Crystal, Symmetry, Case, Theory, Result
CrTi₃C₂N₂, P6̄m2, constrained to the CrMo₃C₂N₂ lattice, PBEsol+DMFT, long-time d-shell moment in the paramagnet (maximum over sites) 0.667 μ_B; largest instantaneous d-electron local moment 1.972 μ_B; mass enhancement factor 1.417
AsSI, P1̄, -, rVV10, calculated smallest direct gap 1.465 eV
BaSmPt₄, F4̄3m, -, optPBE-vdW, cell volume per atom 21.0 Å³/atom
Rb2ScSbTe4, P2/m, -, SevenNet-0 (machine-learned potential), Voigt–Reuss–Hill shear modulus 12.04 GPa; Hill Young's modulus E_H 31.45 GPa; Poisson's ratio (Voigt–Reuss–Hill average) 0.306; longitudinal sound velocity v_l (polycrystalline) 3.000 km/s; transverse sound velocity v_t of the polycrystalline aggregate 1.585 km/s; θ_D from elastic constants 158.7 K